Calculations on the PtPdSi(10-10) surface in P-62m (16.8 Å thick film) with DFT-PBE yield an E_vac − EF of 4.81 eV.